DFT results

| Crystal | Case | Method | Remark | Result |
|---|---|---|---|---|
| unsaturated Si bond with three Si back-bonds near the SiO$_2$/Si$_{0.75}$Ge$_{0.25}$(001) interface, Si$_{0.75}$Ge$_{0.25}$ being strained to Si | 0.8 Å into the Si0.75Ge0.25 from interface 2, total charge 0, reaction: Si-H → bare Si + H on a nearby anion | r2SCAN | one path at one site in one model; the end is hardly a minimum; the same calculation in HSE06 missed its lab check | reverse reaction barrier 0.03 eV; reaction energy 2.76 eV |
| low-cristobalite SiO$_2$(101) carrying 4.9 single silanol (≡Si–OH) sites per nm² | etch step (*O)3Zr(OH) + HCl(g) → (*O)3ZrCl + H2O(g) (HCl replacing OH; Zr in place of the reacting Si atom), cell area 1.63 nm² | r2SCAN+rVV10 | this method missed its lab check on barriers; a higher saddle may lie on the way; the saddle covers only a later part of the step; the saddle covers only part of the step; the saddle may be that of another motion | transition-state energy relative to the adsorbed products 0.09 eV |